First-principles data

Task: estimate the r2SCAN+rVV10 result for monoclinic Tl2PbIn2I6 [C2/m].
Answer: calculated lowest direct bandgap including spin-orbit interaction 1.43 eV

Q: What does r2SCAN+rVV10 give for orthorhombic SnSeS [Pmn21]?
A: The calculated lowest direct bandgap including spin-orbit interaction is 1.01 eV.

Q: What does r2SCAN+rVV10 give for C8H12Cl6N6O2Sn [P-1]?
A: The calculated lowest direct bandgap including spin-orbit interaction is 3.28 eV.

Task: estimate the r2SCAN result for orthorhombic Zn2Ti2SnO7 [Cmc21].
Answer: calculated lowest direct bandgap including spin-orbit interaction 2.93 eV

Q: What does r2SCAN+rVV10 give for monoclinic ThI2Cl2 [C2/m]?
A: The calculated lowest direct bandgap including spin-orbit interaction is 2.82 eV.

Q: What does r2SCAN+rVV10 give for triclinic SrSbS2F [P-1]?
A: The calculated lowest direct bandgap including spin-orbit interaction is 1.66 eV.

Q: What does r2SCAN give for AcTiO3Cl [C2/m]?
A: The calculated lowest direct bandgap including spin-orbit interaction is 3.79 eV.

Q: What does r2SCAN give for Sc2W3O12 [P2/c]?
A: The calculated lowest direct bandgap including spin-orbit interaction is 3.76 eV.